First-principles data

* praseodymium cuprate (space group I4/mmm): MACE-MPA-0 (machine-learned potential) ΔE$_f$ -2.70 eV/atom
* NaCl-type barium selenide: HSE06@PBE calculated band gap 2.71 eV; vs experimental value: band gap 3.42 eV (NaCl type, single crystal, 2 K, indirect, X conduction band to Gamma valence band)
* Ta$_5$TiC$_6$ (space group P$\bar{3}$m1): DFT-PBEsol V/N 10.8 Å3/atom
* ZnCdMgO$_3$ (space group Cm), under biaxial strain of +1.5% in the (001) plane, other dimensions fixed: DFT (LDA) harmonic average of the effective mass of holes over crystal directions 0.510 m₀, energy difference ΔE with respect to the unstrained lattice 4.793 meV per atom, mean in-plane stress σ$_∥$ (positive = tensile) 3.853 GPa
* Cu$_4$NaS$_3$ (space group P4/mmm): PET-OMat-S (machine-learned potential) V/N 16.5 Å3/atom
* In$_2$Ag$_2$CsAs$_3$ (space group P$\bar{4}$m2), (001) biaxial strain, ε = -0.75%: DFT-PBEsol calculated band gap 0.00 eV
* ordered Ge$_{0.875}$Sn$_{0.125}$ (space group P3m1), (0001) biaxial strain, ε = +1.5%: DFT-PBE strain perpendicular to the (0001) plane -0.530 %
* Zn$_2$CdMg$_3$O$_6$ (space group P3m1), (0001) biaxial strain, ε = +1%: DFT-PBE energy difference ΔE with respect to the unstrained lattice 1.244 meV per atom, mean in-plane stress σ$_∥$ (positive = tensile) 1.629 GPa
* ZnPbPAs (space group P3m1), on the lattice of ZnSnPAs: MACE-MPA-0 (machine-learned potential) stiffness matrix element C44 9.31 GPa
* OsGe (space group P2$_1$3), (111) biaxial strain, ε = +1.6%: DFT-PBEsol lowest zone-centre optic mode frequency (negative when imaginary) 93.32 cm⁻¹
* L11 CuNi, at a pressure of 4.5 GPa: EAM (force field) lowest zone-centre optic mode frequency (negative when imaginary) 126.0 cm⁻¹
* Ti$_5$PbBa$_4$O$_{15}$ (space group P4/mmm): rSCAN calculated smallest valence-to-conduction band gap at the same k-point 2.278 eV